Simulation summary

HSE06 run on orthorhombic Ca2ZrO4 (100) (Pbam), 14.2-Å-thick slab finished: calculated energy gap = 3.73 eV
r2SCAN run on tetragonal MgGeAs2 (I-42d), copper-for-magnesium substitution, 1 out of 8 finished: substitution energy E_sub = 1.91 eV